Computed values

- zircon-type BNbO₄: GGA-PBEsol (remark: without LO-TO splitting) highest zone-center phonon 976 cm-1
- rhombohedral Li₂IrReO₆ (R3, #146), biaxial ε_∥ = -1%, (0001) plane: SevenNet-0 (machine-learned potential) energy relative to the unstrained cell 1.134 meV/atom, mean in-plane stress, positive in tension -1.814 GPa
- Na5Sr2As3 (I4/mmm): rSCAN hole mass (harmonic mean over directions) 0.796 m_e
- rhombohedral InPbTe (R-3m, #166), at 3 gigapascals: rev-vdW-DF2 density of states within about 0.2 eV of the Fermi level 0.211 states/eV per atom